crystal & symmetry & system & functional & remark & result \\
\hline
α-cristobalite SiO$_2$(101) surface with 4.9 single silanol groups per nm² & - & band of the torsion of OH bonded to Si (one mode per cell) at the reacting site before the step Hf-O-H* + SiH(NMe2)3 → Hf-O-SiH(NMe2)2* + HNMe2 (earlier: HfCl4 binds at O-H and loses Cl as HCl, then H2O replaces the grafted group's Cl with OH, releasing HCl (three times)), computational cell 1.6 nm² in area & PBEsol & not checked against measurements & I$_{IR}$ per cell (E ⊥ surface) 4.4 km/mol \\
monoclinic HfO$_2$ & P2$_1$/c & interstitial rhodium atom (Rh$_{i}$), ground-state structure at each charge state q & HSE06 & not checked against measurements & (+1/-1) thermodynamic transition level above the valence band edge 4.27 eV; pressure coefficient of the energy separation from the VBM up to the (+1/-1) level -2 meV/GPa; rate of change with pressure of E$_C$ − E$_T$ for the (+1/-1) level 3 meV/GPa \\